crystal	space group	case	theory	remark	result
Ti2NbSi2	P4/mbm	neutral Nb vacancy, 30-atom cell	HISS	-	density of states within about 0.4 eV of the Fermi energy 0.415 states/eV per atom
ruthenium rhodium telluride (RuRhTe4)	P2_1/c, no. 14	neutral tellurium vacancy (next to 2 Rh, 1 Ru and 1 Te), 24-atom cell	hybrid DFT (HSE06)	-	density of states within about 0.4 eV of the Fermi energy 0.304 states/eV per atom
lanthanum scandium rhodium phosphide (La2ScRh4P3)	P-4m2, no. 115	-	hybrid DFT (HSE06)	-	density of states within about 0.4 eV of the Fermi energy 0.355 states/eV per atom
RuIr2NiAl4 intermetallic	P4mm, no. 99	-	optB88-vdW	-	density of states within about 0.4 eV of the Fermi energy 0.264 states/eV per atom
TiAu4 intermetallic	C2/m, no. 12	lead incorporated on the titanium sublattice, 1 in 6	DFT (r2SCAN)	-	density of states within about 0.4 eV of the Fermi energy 0.486 states/eV per atom
Ta6Mo intermetallic	I4/mmm, no. 139	tin incorporated on the tantalum sublattice (site 2 of 3), 1 in 30	hybrid DFT (HSE06)	-	density of states within about 0.4 eV of the Fermi energy 0.811 states/eV per atom
iridium nickel silicide (Ir3NiSi2)	P-4m2, no. 115	-	DFT-LDA	-	density of states within about 0.4 eV of the Fermi energy 0.642 states/eV per atom
yttrium copper silicide (Y2Cu3Si)	Pmm2, no. 25	aluminum incorporated on the silicon sublattice, 1 in 4	optB86b-vdW	-	density of states within about 0.4 eV of the Fermi energy 0.599 states/eV per atom
Ti3RhZn2	P4mm	neutral Ti vacancy (next to 9 Ti and 5 Zn), 24-atom cell	r2SCAN+SOC	-	density of states within about 0.4 eV of the Fermi energy 0.843 states/eV per atom
TiRu4Al3 intermetallic	I4/mmm, no. 139	neutral aluminum vacancy (site 1 of 2), 32-atom cell	rev-vdW-DF2	-	density of states within about 0.4 eV of the Fermi energy 0.807 states/eV per atom
AgCu4	C2/m	Co substituting for Cu, 1 in 24	r2SCAN+rVV10	-	density of states within about 0.4 eV of the Fermi energy 0.286 states/eV per atom; near-E_F spin polarization -5.68 %; total magnetic moment per cell 1.932 Bohr magnetons; largest local spin magnetic moment μ_spin 1.947 Bohr magnetons
TiNiAl2 intermetallic	P4/mmm, no. 123	neutral titanium antisite on the nickel site, 32-atom cell	DFT (PBEsol)	-	density of states within about 0.4 eV of the Fermi energy 0.644 states/eV per atom
lanthanum silver oxide (La4Ag2O)	I4/mmm, no. 139	neutral lanthanum vacancy (next to 1 Ag and 1 O), 35-atom cell	hybrid DFT (HSE06)	-	density of states within about 0.4 eV of the Fermi energy 0.703 states/eV per atom
La2IrPd	P4/mmm	-	DFT (PBEsol)	-	density of states within about 0.4 eV of the Fermi energy 0.609 states/eV per atom
Heusler Co2MnSi	-	indium incorporated on the cobalt sublattice, 6.25% In	TASK	-	density of states within about 0.4 eV of the Fermi energy 0.290 states/eV per atom; near-E_F spin polarization 27.96 %; total magnetic moment per cell 43.84 Bohr magnetons; largest local spin magnetic moment μ_spin 3.521 Bohr magnetons
barium gallium nitride (Ba6Ga5N)	R-3c, no. 167	neutral oxygen interstitial, 24-atom cell	hybrid DFT (HSE06)	doubtful: the average over energy may be far from the value at the Fermi level itself, and can even change the other way	density of states within about 0.4 eV of the Fermi energy 0.308 states/eV per atom